Computed values

Q: What does rVV10 give for CaThIBr5 (P1) (remark: doubtful)?
A: The harmonic mean of the directional hole effective masses is 2.828 m0.

Q: What does r²SCAN+D3(BJ) give for Sr3CaSiGeO8 (C2) (remark: doubtful)?
A: The harmonic mean of the directional hole effective masses is 2.205 m0.

Q: What does GLLB-SC give for B4N3P (Cm)?
A: The harmonic mean of the directional hole effective masses is 0.331 m0.

Q: What does DFT (r2SCAN) give for Cd2SiGeP4 (I-4)?
A: The harmonic mean of the directional hole effective masses is 0.270 m0, the Hill shear modulus is 41.06 GPa, the VRH Young's modulus is 104.9 GPa, the maximum phonon frequency at Γ (simulation cell) is 462.9 cm⁻¹, the ΔE_mix vs. I-42d CdGeP2 and I-42d CdSiP2 is -0.132 meV per atom and the Poisson's ratio from the Hill-averaged bulk and shear moduli is 0.278.

Q: What does DFT (r2SCAN) give for ordered AlP0.625Sb0.375 (Pm)?
A: The harmonic mean of the directional hole effective masses is 0.326 m0.

Q: What does GAM give for BeZn3TeS3 (R3m)?
A: The harmonic mean of the directional hole effective masses is 0.449 m0, the Hill shear modulus is 33.67 GPa, the VRH Young's modulus is 84.62 GPa, the elastic stiffness constant C11 is 107.2 GPa and the elastic stiffness constant C12 is 35.95 GPa.

Q: What does DFT (PBEsol) give for Cs2CrF5 (P4/mmm) (remark: doubtful)?
A: The harmonic mean of the directional hole effective masses is 9.181 m0.

Q: What does DFT (r2SCAN) give for Pb2Mg2S3Se (Pmm2)?
A: The harmonic mean of the directional hole effective masses is 0.547 m0.

Q: What does DFT (PBEsol) give for Mg2SiGeO6 (C2/m) (remark: doubtful: two programs disagree under PBEsol)?
A: The harmonic mean of the directional hole effective masses is 2.587 m0.

Q: What does rVV10 give for Lu2S2BrI (Pmm2)?
A: The harmonic mean of the directional hole effective masses is 0.494 m0, the Hill shear modulus is 18.26 GPa, the VRH Young's modulus is 44.57 GPa and the Poisson's ratio from the Hill-averaged bulk and shear moduli is 0.221.

Task: estimate the DFT (r2SCAN) result for ordered Sr0.75Ca0.25Se2 (P2).
Answer: harmonic mean of the directional hole effective masses 1.018 m0 and ΔE_mix vs. C2/c SrSe2 and C2/c CaSe2 3.850 meV per atom

Q: What does TASK give for KRhO2 (R3m)?
A: The harmonic mean of the directional hole effective masses is 5.833 m0.

Task: estimate the optB88-vdW result for ZrRhBi (F-43m).
Answer: harmonic mean of the directional hole effective masses 0.348 m0, Hill shear modulus 50.05 GPa, VRH Young's modulus 132.5 GPa, elastic stiffness constant C11 194.7 GPa and elastic stiffness constant C12 90.13 GPa

Task: estimate the DFT (r2SCAN) result for In2GaAlSb3As (P1).
Answer: harmonic mean of the directional hole effective masses 0.084 m0, maximum phonon frequency at Γ (simulation cell) 326.6 cm⁻¹ and ΔE_mix vs. I-4 In2GaAlAs4 and I-4 In2GaAlSb4 13.42 meV per atom

Task: estimate the r²SCAN+D4 result for Rb3K3Hg3Te2Se (Imm2) (remark: doubtful).
Answer: harmonic mean of the directional hole effective masses 0.699 m0

Task: estimate the DFT (r2SCAN) result for In4SiO8 (C2/m) (remark: doubtful: two programs disagree under PBEsol).
Answer: harmonic mean of the directional hole effective masses 7.035 m0